- 1L-SnSe2/1L-W0.75Mo0.25Te2: r2SCAN+rVV10 with HSE06 band edges (remark: unreliable, as it has next to no gap; this method failed a lab check: barrier for holes) hole barrier from the lower sheet into the upper 1.307 eV
- a-Sc0.7Hf0.3O1.41N0.16/GaN interface: r2SCAN with hybrid band edges (remark: a learned potential made the glass; this method failed a lab check: barrier for electrons) electron barrier 1.551 eV
- AlGaSb2 (110) with a Tl overlayer: r2SCAN with HSE06 band edges (remark: this method failed a lab check: a barrier's change between two contacts on one III–V crystal; this method failed a lab check: a barrier's change between two nitrides or other such compounds on Si or Ge) electron barrier 0.59 eV, hole barrier 0.26 eV
- Ir (001) in contact with layered boron nitride-structured BN (0001): r2SCAN+rVV10 spacing 3.37 Å
- Ir(111) on BaWO4(001) (scheelite structure): r2SCAN+rVV10 with HSE06 band edges electron barrier 2.42 eV
- amorphous Sc0.6Zr0.4O1.24N0.31 on GaN: r²SCAN (remark: a learned potential made the glass) insulator density 4.379 g/cm³, insulator's optical permittivity 4.901
- Pd (111) in contact with Zr-terminated SrZrO3 (101): r2SCAN+rVV10 (remark: this method failed a lab check: a work of adhesion's change between two substrates) work of separation 1.42 J/m², work of adhesion (at most twice the metal's surface energy) 1.42 J/m², contact angle 104 degrees
- LaYO3 (100) (Pnma) covered by Y3Ge5 (001) (Fdd2): r2SCAN+rVV10 (remark: this method failed a lab check: work of separation) work of separation 1.03 J/m²
- I4/mmm Pt2Si(112) on Fm-3m CoSi2(111): r2SCAN+rVV10 work of separation 2.88 J/m², shortest distance across 2.31 Å, contact potential 0.09 eV
- Ag (110) (Fm-3m)/CaZn2As2 (0001) (P-3m1): r2SCAN+rVV10 with HSE06 band edges (remark: this method failed a lab check: a barrier's change between two metals on one substrate) electron barrier 0.77 eV, hole barrier 0.45 eV
- MgTe2O5 (010) (Pbcn) covered by YSi2 (11-20) (P6/mmm): r2SCAN+rVV10 shortest distance across 2.28 Å, interface dipole -0.15 eV
- SiO2 on Si0.75Ge0.25(001): r2SCAN+rVV10 (remark: not checked against measurements) electronic permittivity of the film along the normal 2.09
- AlN (10-10) with an YCu2 overlayer: r2SCAN with HSE06 band edges (remark: this method failed its lab check) electron barrier 2.87 eV, hole barrier 2.73 eV
- IrAs3 (100) (Im-3) covered by FeSe2 (101) (Pnnm): r2SCAN+rVV10 work of separation 1.28 J/m², shortest distance across 2.31 Å, interface dipole -0.29 eV
- Si (111) with an Er3Si5 overlayer, with Sr segregation: r²SCAN interface energy -0.02 J/m²
- crystalline W3ZrN4 on amorphous HfSiO4 with 2 O/nm² between them: r2SCAN with HSE06 band edges (remark: a learned potential made the glass; doubtful) hole barrier 3.286 eV